First-principles data

## Ga3Pt4NiLa2 [P-4m2, #115]
r²SCAN results
formation energy per atom: -0.96 eV atom⁻¹